We ran DFT-r2SCAN on Sc4As3Te in Cmmm and found that its maximum phonon frequency is 280 cm^-1, its average phonon frequency is 173 cm^-1, its ΘD from the first moment of the phonon DOS is 332 K, its width of the largest phonon bandgap is 0 cm^-1, its zero-point energy is 32.1 meV per atom and its mass-specific isochoric heat capacity at 298 K is 0.352 kJ/(kg K). When Ba3B2N4 in P212121 (at 300 K) is calculated with DFT-r2SCAN, the cubic anharmonic force as a percentage of the harmonic force at classical thermal displacements is 18, the four-phonon percentage of the total scattering rate of heat-carrying phonons is 22 and the percentage contribution of tunneling to thermal conductivity is 36. When holes in Sr2SnO2Se2 in C2/m is calculated with r2SCAN + SOC, the 600 K Seebeck coefficient when doped to 1e+18 carriers per cubic centimeter is 705 μV K⁻¹, the 600 K Seebeck coefficient when doped to 1e+19 carriers per cubic centimeter is 507 μV K⁻¹, the 600 K Seebeck coefficient when doped to 1e+20 carriers per cubic centimeter is 310 μV K⁻¹ and the 600 K Seebeck coefficient when doped to 1e+21 carriers per cubic centimeter is 132 μV K⁻¹. We ran PBEsol + SOC on Pd5TlAs in P4/mmm and found that its maximum phonon energy is 32 meV.